We ran r²SCAN on tetragonal Ba2Mg4Sn3Sb (P-4m2, No. 115) and found that its single-crystal elastic constant C11 is 69.5 GPa, its single-crystal elastic constant C12 is 26.4 GPa, its single-crystal elastic constant C13 is 25.3 GPa, its single-crystal elastic constant C33 is 74.9 GPa, its single-crystal elastic constant C44 is 29.2 GPa and its single-crystal elastic constant C66 is 19.5 GPa.
We ran r²SCAN on Ca2Cu3Ge (P63/mmc) and found that its interband contribution to ε2 at 0.5 eV is 33, its interband contribution to ε2 at 0.75 eV is 30, its interband contribution to ε2 at 1 eV is 53, its interband contribution to ε2 at 1.25 eV is 25, its interband contribution to ε2 at 1.5 eV is 26 and its interband contribution to ε2 at 2 eV is 14.